Simulation summary

ScAg₂Zn in P4mm, (110) surface plane, 9.4 Å film
functional: DFT-LDA
near-Fermi-level density of states (DOS, window half-width ≈ 0.2 eV): 0.716 states/eV per atom

TiMn₂Ga₃, (100) film, about 8 Å thick ({110} on the underlying tetragonal axes)
functional: DFT (r2SCAN)
remark: doubtful
net magnetic moment μ: 0.97 Bohr magnetons per atom